Computed values

Compound, Space group, Functional, Result, expt.
TiCo4Zn3, I4/mmm, r2SCAN, states at the Fermi level per eV per atom of its element (Ti 3d) 0.37; states at the Fermi level per eV per atom of its element (Co 3d) 0.68; states at the Fermi level per eV per atom of its element (Zn 3d) 0.025, -
Nb₂Ru₃Pd₃, "Pmmm, No. 47", r2SCAN, field gradient Vzz (Nb) 0.72 ×10²¹ V/m²; field gradient's asymmetry (Nb) 0.92; quadrupole coupling size (Nb) 5.56 MHz; highest NQR line (Nb) 0.859 MHz, -
SnF₄, "P2₁/c, No. 14", r2SCAN+rVV10, formation energy -2.64 eV per atom, SnF4 (I4/mmm): formation enthalpy -1188 kJ/mol (298.15 K)
Ca2MgAg2, P4/mbm, r2SCAN, states at the Fermi level 0.52 per eV per atom, -
KIn2PaCl8, P2/m, r2SCAN + SOC, valence spin splitting 0.00 meV; valence spin splitting coefficient α 0.00 eV Å; conduction spin splitting 0.00 meV; conduction spin splitting coefficient α 0.00 eV Å, -
SrZnIn, P63/mmc, r2SCAN, mean Bader basin volume (Sr) 20.7 Å³; mean Bader basin volume (Zn) 26.5 Å³; mean Bader basin volume (In) 35.5 Å³, -
CaBi₂FeO₆, "R3, No. 146", r2SCAN+U, "electrons per atom (filled shells, O 2p) 5.1; band centre from the valence band top (filled shells, O 2p) -2.91 eV", -
Au₅InSi, "P4/mmm, No. 123", r2SCAN, volume 18.1 Å³ per atom, -
Na₂ZnGe₂S₆, "Cc, No. 9", r2SCAN, elastic constant (C46) 2.2 GPa, -
Li3PaPu2S6, C2/m, r2SCAN, mean Bader charge (Li) 0.91 e; mean Bader charge (Pa) 2.16 e; mean Bader charge (Pu) 1.67 e; mean Bader charge (S) -1.37 e, -
ScCo2Ni4, I4/mmm, r2SCAN, "electrons per atom (filled shells, Sc 3d) 2.0; band centre from the Fermi level (filled shells, Sc 3d) -2.64 eV; electrons per atom (filled shells, Co 3d) 7.7; band centre from the Fermi level (filled shells, Co 3d) -3.08 eV; electrons per atom (filled shells, Ni 3d) 8.9; band centre from the Fermi level (filled shells, Ni 3d) -2.15 eV", -
CsAgCeCl6, P-31c, r2SCAN+rVV10 shifted to the HSE06 gap, refractive index at 589 nm (across c) 2.31; refractive index at 589 nm (along c) 1.83, -